compound, space group, theory, theoretical smallest valence-to-conduction band gap at the same k-point [eV]
Al2BPAs2, "P3m1, trigonal", revM11, 5.503